DFT results

RbNaTl4 (space group P6/mmm) / r2SCAN / absorption of a small sphere in water (400 to 700 nm) 25 μm²/μm³ / absorption of a small sphere in water (700 to 1350 nm) 3.4 μm²/μm³